First-principles data

1. Hf2Zr2As (P-3m1): LDA enthalpy of formation -0.30 eV/atom